{"compound": "Mg2ZrTiO6", "space_group": "R3", "system": "+3% biaxial strain in the (11-20) plane, other dimensions held", "method": "HSE06+BSE", "median optical transition energy E_med [eV]": 7.552}
{"compound": "O", "space_group": "P42/mnm", "system": "at 8 GPa", "method": "sX-LDA", "remark": "doubtful: the result may have an error that comes from the set-up or the analysis", "median optical transition energy E_med [eV]": 19.58}
{"compound": "Si", "space_group": "P42/mnm", "method": "HSE06+BSE", "median optical transition energy E_med [eV]": 4.167}
{"compound": "Sr4GeSeI2", "space_group": "P2/m", "method": "WC", "median optical transition energy E_med [eV]": 2.474}
{"compound": "lead tin magnesium telluride PbSnMgTe3", "space_group": "C2/c", "system": "C2 configuration, 71% heteroatomic pairs", "method": "AK13", "remark": "doubtful: a label or description may not fit the structure that was computed", "median optical transition energy E_med [eV]": 2.587}
{"compound": "Sr2Li2STeF2", "space_group": "P4mm", "method": "rev-vdW-DF2", "median optical transition energy E_med [eV]": 5.950, "harmonic mean of the directional hole effective masses [m₀]": 0.715}
{"compound": "aluminum hafnium niobium oxide AlHf2NbO8", "space_group": "I-4m2", "system": "-2.4% (001) biaxial strain, out-of-plane dimension fixed", "method": "r2SCAN", "median optical transition energy E_med [eV]": 8.991, "energy difference ΔE with respect to the unstrained lattice [meV/atom]": 23.15, "mean in-plane stress (negative in compression) [GPa]": -13.07}
{"compound": "Cs2Zn2SbP", "space_group": "P-6m2", "method": "r2SCAN", "median optical transition energy E_med [eV]": 3.425}